{"formula": "rhombohedral Sn3HfS6", "sg": "R3m", "xc": "r2SCAN+rVV10", "formation enthalpy [eV atom⁻¹]": -0.81}
{"formula": "orthorhombic Cu2BaK2O3", "sg": "Amm2", "xc": "r2SCAN+U", "formation enthalpy [eV atom⁻¹]": -1.56}
{"formula": "tetragonal BaNa2O", "sg": "P4/nmm", "xc": "r²SCAN", "formation enthalpy [eV atom⁻¹]": -1.32}
{"formula": "rhombohedral Ag4PtH", "sg": "R-3m", "xc": "r2SCAN+D4", "formation enthalpy [eV atom⁻¹]": 0.07}
{"formula": "cubic In2Cs2O3", "sg": "P213", "xc": "r2SCAN+rVV10", "formation enthalpy [eV atom⁻¹]": -1.54}
{"formula": "orthorhombic VCdO3", "sg": "Pnma", "xc": "r2SCAN+U", "formation enthalpy [eV atom⁻¹]": -2.06}
{"formula": "orthorhombic SnTi2CaO6", "sg": "Pmc21", "xc": "r²SCAN", "formation enthalpy [eV atom⁻¹]": -2.94}
{"formula": "Al2SiO5", "sg": "Imm2", "xc": "r²SCAN", "formation enthalpy [eV atom⁻¹]": -3.18, "expt.": "Al2SiO5 (sillimanite, Pnma): formation enthalpy -2587.8 kJ/mol (298 K)"}
{"formula": "monoclinic GaYC", "sg": "C2/m", "case": "no spin", "xc": "vdW-DF-cx", "formation enthalpy [eV atom⁻¹]": -0.44}
{"formula": "MgZnAsBr", "sg": "P-3m1", "xc": "r²SCAN", "formation enthalpy [eV atom⁻¹]": -0.90}
{"formula": "tetragonal Ti2AlAsO8", "sg": "I-42d", "xc": "HSE", "formation enthalpy [eV atom⁻¹]": -2.59}
{"formula": "orthorhombic HfPb2Se4", "sg": "Pbam", "xc": "r2SCAN+rVV10", "formation enthalpy [eV atom⁻¹]": -1.00}
{"formula": "triclinic AlCd3CuTe5", "sg": "P1", "xc": "r2SCAN+rVV10", "formation enthalpy [eV atom⁻¹]": -0.46}
{"formula": "orthorhombic Ta2N", "sg": "Pnnm", "xc": "r²SCAN", "formation enthalpy [eV atom⁻¹]": -1.00, "expt.": "Ta2N (hexagonal L'3, P63/mmc): formation enthalpy -64.7 kcal/mol (298 K)"}
{"formula": "Hf7C5Cl4", "sg": "P-3m1", "xc": "r²SCAN", "formation enthalpy [eV atom⁻¹]": -1.44}
{"formula": "tetragonal YO", "sg": "P4/nmm", "xc": "r²SCAN", "formation enthalpy [eV atom⁻¹]": -3.00}
{"formula": "triclinic Al3CuSiAs4Te", "sg": "P1", "xc": "r²SCAN", "formation enthalpy [eV atom⁻¹]": -0.40}
{"formula": "monoclinic Se2S", "sg": "P2/c", "xc": "r2SCAN+rVV10", "formation enthalpy [eV atom⁻¹]": 0.05}
{"formula": "trigonal ordered KTe0.5Se0.5", "sg": "P31m", "xc": "HSE06+D3", "formation enthalpy [eV atom⁻¹]": -1.02}
{"formula": "Ca4ZrTi3Si4O20", "sg": "P-1", "xc": "PBE0", "formation enthalpy [eV atom⁻¹]": -3.22}
{"formula": "orthorhombic SnZrCdS4", "sg": "Imma", "xc": "r2SCAN+rVV10", "formation enthalpy [eV atom⁻¹]": -1.07}
{"formula": "monoclinic NbAlSrO5", "sg": "C2/c", "xc": "r²SCAN", "formation enthalpy [eV atom⁻¹]": -3.22}
{"formula": "SbAsO4", "sg": "C2/c", "xc": "r2SCAN+rVV10", "formation enthalpy [eV atom⁻¹]": -1.34}
{"formula": "orthorhombic VAgRb2Se4", "sg": "Ibam", "xc": "r2SCAN+rVV10", "formation enthalpy [eV atom⁻¹]": -0.97}
{"formula": "Sc3ZrAu4", "sg": "Im-3m", "xc": "r²SCAN", "formation enthalpy [eV atom⁻¹]": -0.76}
{"formula": "trigonal Bi2BaO6", "sg": "P-31m", "xc": "r²SCAN", "formation enthalpy [eV atom⁻¹]": -1.49}
{"formula": "rhombohedral RbGeI3", "xc": "r2SCAN+rVV10", "formation enthalpy [eV atom⁻¹]": -0.86}
{"formula": "Co3RuB4", "sg": "Pm", "xc": "r²SCAN", "formation enthalpy [eV atom⁻¹]": -0.24}
{"formula": "BaCu2O4", "sg": "P4/mnc", "xc": "r2SCAN+U", "formation enthalpy [eV atom⁻¹]": -1.37}
{"formula": "CuNi3O4", "sg": "I4/mcm", "xc": "r2SCAN+U", "formation enthalpy [eV atom⁻¹]": -1.10}
{"formula": "orthorhombic Ag2GeO3", "sg": "P212121", "xc": "r²SCAN", "formation enthalpy [eV atom⁻¹]": -0.98}
{"formula": "rhombohedral ordered Zr0.75Ti0.25SnO3", "sg": "R3m", "xc": "HSE", "formation enthalpy [eV atom⁻¹]": -2.46}